Calculated properties

formula	symmetry	system	experimental value	theory	result
NbMo3	Fm-3m	-	-	DFT (PBEsol)	crystallographic density Dx 10.01 g/cm3; mean nearest-neighbour (NN) spacing 2.738 Å; length of lattice vector a 6.323 Å; average distance between Mo and its 8 nearest neighbours 2.738 Å; average distance between Nb and its 8 nearest neighbours 2.738 Å
rocksalt sodium iodide	-	-	density 3.67 g/cm³, a = 6.473 Å (fcc, 298 K)	DFT (PBEsol)	crystallographic density Dx 3.798 g/cm3; mean nearest-neighbour (NN) spacing 3.200 Å; length of lattice vector a 6.400 Å; mean distance d_avg of the 6 nearest atoms from the Na site 3.200 Å
elpasolite Cs2NaScF6	Fm-3m	-	a = 8.853 Å (cubic, perovskite-related)	DFT (PBEsol)	crystallographic density Dx 4.377 g/cm3; mean nearest-neighbour (NN) spacing 2.280 Å; length of lattice vector a 8.791 Å; mean distance d_avg of the 6 nearest atoms from the Sc site 2.029 Å
Pb2TeSe	P4/mmm	-	-	DFT (PBEsol)	crystallographic density Dx 8.351 g/cm3; mean nearest-neighbour (NN) spacing 3.135 Å; average distance between Se and its 6 nearest neighbours 3.137 Å; average distance between Te and its 6 nearest neighbours 3.137 Å
AlBAs2	P-4m2	-	-	DFT (PBEsol)	crystallographic density Dx 4.318 g/cm3; mean nearest-neighbour (NN) spacing 2.216 Å; length of lattice vector a 3.646 Å; c 5.427 Å; mean distance d_avg of the 4 nearest atoms from the As site 2.279 Å
NaLiBr2	P4/mmm	-	-	DFT (PBEsol)	crystallographic density Dx 3.388 g/cm3; mean nearest-neighbour (NN) spacing 2.853 Å; average distance between Na and its 6 nearest neighbours 2.854 Å; average distance between Li and its 6 nearest neighbours 2.854 Å
RhCuTi2	P4/mmm	-	-	DFT (PBEsol)	crystallographic density Dx 7.675 g/cm3; mean nearest-neighbour (NN) spacing 2.635 Å; length of lattice vector a 2.995 Å; c 6.322 Å; mean distance d_avg of the 8 nearest atoms from the Ti site 2.643 Å
CsZnPS4	I-4	-	-	DFT (PBEsol)	crystallographic density Dx 2.916 g/cm3; mean nearest-neighbour (NN) spacing 2.278 Å; length of lattice vector a 6.912 Å; c 8.524 Å; mean distance d_avg of the 4 nearest atoms from the Cs site 3.263 Å
face-centered cubic palladium	-	under biaxial strain of +2.25% in the (001) plane	unstrained Pd (fcc (A1), Fm-3m): density 12.1 g/cm³	DFT (PBEsol)	crystallographic density Dx 12.05 g/cm3; mean nearest-neighbour (NN) spacing 2.723 Å; shortest Pd–neighbor distance in the first coordination shell 2.723 Å; longest Pd–X distance (X = first-shell neighbor) 2.802 Å; (001) out-of-plane strain -3.558 %
HfWNb2N4	P-6m2	-	-	DFT (PBEsol)	crystallographic density Dx 11.91 g/cm3; mean nearest-neighbour (NN) spacing 2.172 Å; length of lattice vector a 2.968 Å; c 11.04 Å; mean distance d_avg of the 6 nearest atoms from the W site 2.159 Å
ZnH2O2	P-3m1	-	density 4 g/cm³ (CdI2 type (C6), high-pressure form, powder, synthesised above 120 kbar at 400 C), a = 3.19, c = 4.65 Å (trigonal C6 type, high-pressure form)	r²SCAN+D3(BJ)	crystallographic density Dx 4.188 g/cm3; mean nearest-neighbour (NN) spacing 1.195 Å; length of lattice vector a 3.177 Å; c 4.507 Å
AuIn2Sn	P-6m2	-	-	DFT (r2SCAN)	crystallographic density Dx 9.167 g/cm3; mean nearest-neighbour (NN) spacing 2.942 Å; length of lattice vector a 3.567 Å; c 8.964 Å; mean distance d_avg of the 12 nearest atoms from the In site 3.309 Å
cobalt antimony sulfide	P213	-	density 7.08 g/cm³ (ullmannite type, high-pressure modification, 298 K, X-ray density), a = 5.844 Å (ullmannite type, high-pressure modification, 298 K)	DFT (PBEsol)	crystallographic density Dx 7.416 g/cm3; mean nearest-neighbour (NN) spacing 2.355 Å; length of lattice vector a 5.755 Å; mean distance d_avg of the 6 nearest atoms from the Co site 2.389 Å
Li4HCl3	Pm-3m	-	-	DFT (PBEsol)	crystallographic density Dx 1.880 g/cm3; mean nearest-neighbour (NN) spacing 2.462 Å; length of lattice vector a 4.924 Å; average distance between Cl and its 6 nearest neighbours 2.462 Å; average distance between H and its 6 nearest neighbours 2.462 Å
ZrHf3N4	Pm-3m	-	-	DFT (PBEsol)	crystallographic density Dx 12.32 g/cm3; mean nearest-neighbour (NN) spacing 2.257 Å; length of lattice vector a 4.515 Å; mean distance d_avg of the 6 nearest atoms from the Hf site 2.257 Å
In2AlSb3	I-4m2	-	-	DFT (PBEsol)	crystallographic density Dx 5.254 g/cm3; mean nearest-neighbour (NN) spacing 2.751 Å; length of lattice vector a 4.531 Å; c 19.15 Å; mean distance d_avg of the 4 nearest atoms from the Sb site 2.772 Å